Crystal  System  Functional  Remark  Result
reaction MoCp(CO)2(NO)* + O* → MoCp(CO)(NO)* + CO2* on Mo(321)  -  harmonic transition-state theory on optB88-vdW//rev-vdW-DF2  the same calculation in rev-vdW-DF2 missed its lab check on barriers; only an estimate, as no saddle converged; further bonds break past the saddle  base-10 logarithm of the per-site forward rate constant in s⁻¹ at 200 °C and unit coverages -11.3; base-10 logarithm of the per-site forward rate constant in s⁻¹ at 300 °C and unit coverages -6.6; base-10 logarithm of the per-site forward rate constant in s⁻¹ at 400 °C and unit coverages -3.4; log10 of the reverse rate coefficient in s⁻¹ per surface site at 300 °C, for unit coverages of the reacting species 2.2
Ti(CH$_{3}$)Cl$_{3}$* + SiCl$_{3}$* → Ti(CH$_{3}$)Cl$_{2}$* + SiCl$_{4}$* on C54-TiSi$_{2}$(111) (Si termination)  -  harmonic transition-state theory on r²SCAN+rVV10//rev-vdW-DF2  the same calculation in rev-vdW-DF2 missed its lab check on barriers; only an estimate, as no saddle converged  base-10 logarithm of the per-site forward rate constant in s⁻¹ at 200 °C and unit coverages -2.5; base-10 logarithm of the per-site forward rate constant in s⁻¹ at 300 °C and unit coverages 0.1; base-10 logarithm of the per-site forward rate constant in s⁻¹ at 400 °C and unit coverages 1.9
the reaction SiBrI* → SiI* + Br* on Si-terminated tetragonal WSi2(112)  -  harmonic transition-state theory on r²SCAN+rVV10//rev-vdW-DF2  the same calculation in rev-vdW-DF2 missed its lab check on barriers  log10(k$_{f}$/s⁻¹) at 200 °C 9.4; log10(k$_{f}$/s⁻¹) at 300 °C 9.9; log10(k$_{f}$/s⁻¹) at 400 °C 10.3; log10 of the reverse rate coefficient in s⁻¹ per surface site at 300 °C, for unit coverages of the reacting species 6.5
the reaction Al(N(CH3)2)Cl2* → Al(N(CH3)2)Cl* + Cl* on Al-terminated γ-TiAl(110)  -  harmonic transition-state theory on rev-vdW-DF2  this method missed its lab check on barriers  log10(k$_{f}$/s⁻¹) at 200 °C 10.1; log10(k$_{f}$/s⁻¹) at 300 °C 10.6; log10(k$_{f}$/s⁻¹) at 400 °C 10.9; log10 of the reverse rate coefficient in s⁻¹ per surface site at 300 °C, for unit coverages of the reacting species 11.7; log10 of the reaction probability per gas-surface collision at 300 °C 0.0
decomposition of adsorbed CCHCHCHCCHC to adsorbed CHCCHCHCHC and adsorbed atomic carbon on the Rh(211) surface  -  harmonic transition-state theory on RPBE//rev-vdW-DF2  -  log10(k$_{f}$/s⁻¹) at 200 °C 0.1; log10(k$_{f}$/s⁻¹) at 300 °C 2.4; log10(k$_{f}$/s⁻¹) at 400 °C 4.0; log10 of the reverse rate coefficient in s⁻¹ per surface site at 300 °C, for unit coverages of the reacting species -1.5
dissociation of adsorbed MoOBr$_{4}$ into adsorbed MoOBr$_{3}$ and Br on Mo/Si-terminated tetragonal MoSi$_{2}$(110)  -  harmonic transition-state theory on rev-vdW-DF2  this method missed its lab check on barriers; the barrier may be too low, as DFT didn't follow the whole path  log10(k$_{f}$/s⁻¹) at 200 °C 8.6; log10(k$_{f}$/s⁻¹) at 300 °C 9.3; log10(k$_{f}$/s⁻¹) at 400 °C 9.8; log10 of the reverse rate coefficient in s⁻¹ per surface site at 300 °C, for unit coverages of the reacting species 3.1; log10 of the reaction probability per gas-surface collision at 300 °C 0.0
reaction HMe-amd* → Me-amd* + H* on Al/Ir-terminated IrAl(110)  HMe-amd: N,N'-dimethylacetamidine, Me-amd: N,N'-dimethylacetamidinate  harmonic transition-state theory on optB88-vdW//rev-vdW-DF2  the same calculation in rev-vdW-DF2 missed its lab check on barriers  log10(k$_{f}$/s⁻¹) at 200 °C 10.8; log10(k$_{f}$/s⁻¹) at 300 °C 11.4; log10(k$_{f}$/s⁻¹) at 400 °C 11.9; log10 of the reverse rate coefficient in s⁻¹ per surface site at 300 °C, for unit coverages of the reacting species 5.2; log10 of the reaction probability per gas-surface collision at 300 °C 0.0
*Ir(CH$_{2}$CHCH$_{2}$)(CO)$_{3}$ + *H → *Ir(CO)$_{3}$ + *CH$_{3}$CHCH$_{2}$ on Ir(211)  -  harmonic transition-state theory on r²SCAN+rVV10//rev-vdW-DF2  the same calculation in rev-vdW-DF2 missed its lab check on barriers; a lower minimum lies just before the saddle; only an estimate, as no saddle converged  base-10 logarithm of the per-site forward rate constant in s⁻¹ at 200 °C and unit coverages 6.5; base-10 logarithm of the per-site forward rate constant in s⁻¹ at 300 °C and unit coverages 7.9; base-10 logarithm of the per-site forward rate constant in s⁻¹ at 400 °C and unit coverages 8.9
the reaction Ti(NH2)F3* → Ti(NH2)F2* + F* on N/Ti-terminated TiN(100)  -  harmonic transition-state theory on rev-vdW-DF2  this method missed its lab check on barriers  log10(k$_{f}$/s⁻¹) at 200 °C -6.5; log10(k$_{f}$/s⁻¹) at 300 °C -3.0; log10(k$_{f}$/s⁻¹) at 400 °C -0.5; log10 of the reverse rate coefficient in s⁻¹ per surface site at 300 °C, for unit coverages of the reacting species 7.2
dissociation of SiCl$_{3}$I* into SiCl$_{3}$* and I* on the Si-terminated TiSi(210) surface (lattice parameters b < c < a)  -  harmonic transition-state theory on rev-vdW-DF2  this method missed its lab check on barriers  log10(k$_{f}$/s⁻¹) at 200 °C 10.5; log10(k$_{f}$/s⁻¹) at 300 °C 10.9; log10(k$_{f}$/s⁻¹) at 400 °C 11.1; log10 of the reverse rate coefficient in s⁻¹ per surface site at 300 °C, for unit coverages of the reacting species -4.5; log10 of the reaction probability per gas-surface collision at 300 °C 0.0
reaction Rh(C2H4)(Cp)* → Rh(Cp)* + C2H4* on Al/Rh-terminated RhAl(110)  -  harmonic transition-state theory on optB88-vdW//rev-vdW-DF2  the same calculation in rev-vdW-DF2 missed its lab check on barriers; no saddle, as the path falls straight to the products  log10(k$_{f}$/s⁻¹) at 200 °C 7.3; log10(k$_{f}$/s⁻¹) at 300 °C 8.4; log10(k$_{f}$/s⁻¹) at 400 °C 9.1; log10 of the reverse rate coefficient in s⁻¹ per surface site at 300 °C, for unit coverages of the reacting species 2.8
CoAl(110), Al/Co-terminated: CH* → C* + H*  -  harmonic transition-state theory on rev-vdW-DF2  this method missed its lab check on barriers  log10(k$_{f}$/s⁻¹) at 200 °C 4.3; log10(k$_{f}$/s⁻¹) at 300 °C 5.9; log10(k$_{f}$/s⁻¹) at 400 °C 6.9